r²SCAN-L gives ordered RbNa0.5Li0.5Se in P-4m2, No. 115 a volume per atom of 28.5 Å^3/atom. r²SCAN+SOC predicts that Fe5Ni in P4/mmm, No. 123 (remark: not the ground state) has a magnetic moment per atom of 2.41 μ_B/atom.